Calculated properties

Ca5Cl6Cu2O4 (space group #139); r2SCAN+rVV10; net magnetic moment 0.00 μB/atom
Cl6Fe2Ru (space group #2); r2SCAN+rVV10; net magnetic moment 0.00 μB/atom
MgO4PbSi (space group #1); DFT-PBE; net magnetic moment 0.00 μB/atom
primitive tetragonal B4LuRh4; DFT (r2SCAN); net magnetic moment 0.00 μB/atom
CsMgSe2TeY (space group #63); r2SCAN+rVV10; net magnetic moment 0.00 μB/atom
F5GeH3O (space group #4); DFT (r2SCAN); net magnetic moment 0.00 μB/atom
AgPdF3 (space group I4/mcm); DFT (r2SCAN); net magnetic moment 0.00 μB/atom
Dy2MgSn2 (space group #127); DFT-PBE (remark: 4f moments left out); net magnetic moment 0.00 μB/atom